Computed values

DFT-r2SCAN gives a neutral N vacancy in Ca2AuN (Cmcm) (N-rich) an E_f of 1.31 eV. DFT-r2SCAN predicts that the neutral Al vacancy (V_Al) in Al2 Pt3 Sr1 (No. 191) (Al-rich growth conditions) has an E_f of 2.38 eV. DFT-r2SCAN predicts that a neutral S vacancy in Y2OS2 (P21/c) (site 4e at 0.42 0.22 0.47, S-rich) has an E_f of 4.70 eV. DFT-r2SCAN gives the neutral Ru vacancy (V_Ru) in B6 Ru1 Tb2 (No. 55) (Ru-rich growth conditions) an E_f of 3.44 eV. DFT-r2SCAN gives the neutral O vacancy (V_O) in Ge1 O1 Zr3 (No. 63) (O-rich growth conditions) an E_f of 5.56 eV. DFT-r2SCAN gives the neutral Co vacancy (V_Co) in C15 TaCo2 (Co-rich growth conditions) an E_f of 2.28 eV. DFT-r2SCAN predicts that the neutral Ca vacancy (V_Ca) in Ca1 F7 P1 (No. 2) (Ca-rich growth conditions) has an E_f of 14.24 eV. DFT-r2SCAN predicts that the neutral O vacancy (V_O) in Cu2 O4 Sr1 (No. 88) (O-rich growth conditions) has an E_f of 1.95 eV. r2SCAN+U gives the neutral Ba vacancy (V_Ba) in Ba1 Mn2 O9 P2 (No. 5) (Ba-rich growth conditions) an E_f of 10.45 eV. DFT-r2SCAN predicts that the neutral Pt vacancy (V_Pt) in Ca1 Pt1 Si1 (No. 198) (Pt-rich growth conditions) has an E_f of 2.77 eV. r2SCAN+rVV10 gives the neutral Sn vacancy (V_Sn) in Pb1 Sn1 Te2 (No. 166) (Sn-rich growth conditions) an E_f of 0.70 eV. DFT-r2SCAN predicts that the neutral Ca vacancy (V_Ca) in Ca1 Ge2 La1 Pt1 (No. 12) (Ca-rich growth conditions) has an E_f of 3.19 eV. DFT-r2SCAN gives the neutral Zn vacancy (V_Zn) in B20 Ni21 Zn2 (No. 139) (Zn-rich growth conditions) an E_f of 1.07 eV. r2SCAN+U gives a neutral Ca vacancy in orthorhombic CaVO3 (Pnma) (Ca-rich) an E_f of 6.12 eV. DFT-r2SCAN predicts that the neutral Si vacancy (V_Si) in La1 Rh1 Si2 (No. 63) (4c site (0, 0.46, 0.25), under Si-rich conditions) has an E_f of 1.60 eV. DFT-r2SCAN predicts that the neutral O vacancy (V_O) in CCTO (CaCu3Ti4O12) (O-rich growth conditions) has an E_f of 3.69 eV. DFT-r2SCAN predicts that a neutral Al vacancy in Al2CTe (I-42d) (Al-rich) has an E_f of 4.26 eV. DFT-r2SCAN predicts that the neutral Zn vacancy (V_Zn) in As4 Be1 Ge2 Zn1 (No. 82) (Zn-rich growth conditions) has an E_f of 2.43 eV. r2SCAN+rVV10 predicts that the neutral Te vacancy (V_Te) in Ba2 Mn1 Te3 (No. 62) (4c site (0.19, 0.25, 0.78), under Te-rich conditions) has an E_f of 3.95 eV. DFT-r2SCAN predicts that the neutral Au vacancy (V_Au) in Au3 Ba1 In3 (No. 59) (Wyckoff 4e, x = 0.25, y = 0.03, z = 0.91, gold-rich growth conditions) has an E_f of 1.00 eV. r2SCAN+rVV10 predicts that the neutral In vacancy (V_In) in In4 Te3 (No. 58) (4g site at (0.11, 0.43, 0), under In-rich conditions) has an E_f of 0.44 eV. r2SCAN+rVV10 predicts that the neutral Te vacancy (V_Te) in TlSe-type InGaTe2 (No. 140) (Te-rich growth conditions) (remark: Another defect let the crystal relax to a form that is 18 meV per atom lower, so the crystal is unstable at 0 K, and these numbers are for the undistorted form) has an E_f of 2.13 eV. DFT-r2SCAN gives the neutral Co vacancy (V_Co) in Co7 Fe1 (No. 225) (Wyckoff position 24d at (0, 0.25, 0.25), in the Co-rich limit) an E_f of 1.83 eV. DFT-r2SCAN gives a neutral Au vacancy in B19 TiAu (Pmma) (Au-rich) an E_f of 2.40 eV. DFT-r2SCAN predicts that a neutral Zr vacancy in Zr4Ni2H9 (P-1) (site 2i at 0.25 0.4 0.58, Zr-rich) has an E_f of 3.08 eV. DFT-r2SCAN gives the neutral La vacancy (V_La) in Bi7 C12 La21 Mn8 (No. 225) (under La-rich growth conditions, 4a site at x = 0, y = 0, z = 0) an E_f of 1.02 eV. DFT-r2SCAN gives the neutral Cu vacancy (V_Cu) in monoclinic wolframite-type CuWO4 (Cu-rich growth conditions) an E_f of 3.33 eV. DFT-r2SCAN gives the neutral S vacancy (V_S) in S2 Tb1 (No. 14) (Wyckoff 4e, x = 0.5, y = 0.66, z = 0.39, sulfur-rich growth conditions) an E_f of 0.48 eV. DFT-r2SCAN gives a neutral Nb vacancy in palmierite-type Ba3Nb2O8 (R-3m) (Nb-rich) an E_f of 12.78 eV. DFT-r2SCAN gives a neutral Zn vacancy in CuZn2InSe4 (I-42m) (Zn-rich) an E_f of 2.26 eV. r2SCAN+rVV10 predicts that the neutral Te vacancy (V_Te) in Pb3 Sn1 Te4 (No. 123) (tellurium-rich environment, lattice site 1d at (x, y, z) = (0.5, 0.5, 0.5)) has an E_f of 2.30 eV. DFT-r2SCAN gives the neutral O vacancy (V_O) in Bi1 Nd2 O2 (No. 139) (O-rich growth conditions) an E_f of 5.86 eV.